DFT results

When trigonal CoC₆N₆H₃ (P3̄1m, #162) is calculated with r2SCAN meta-GGA, the bulk-to-shear modulus ratio is 2.05, the compressional wave velocity is 7.03 km/s, the transverse speed of sound is 3.82 km/s, the Debye-averaged speed of sound is 4.26 km/s, the Debye temperature θD is 548 K and the κL,min is 1.5 W/(m K). When orthorhombic AgMgO₂ (Cmmm, #65) is calculated with r2SCAN meta-GGA, the bulk-to-shear modulus ratio is 2.65, the compressional wave velocity is 5.96 km/s, the transverse speed of sound is 2.99 km/s, the Debye-averaged speed of sound is 3.35 km/s, the Debye temperature θD is 438 K and the κL,min is 1.3 W/(m K).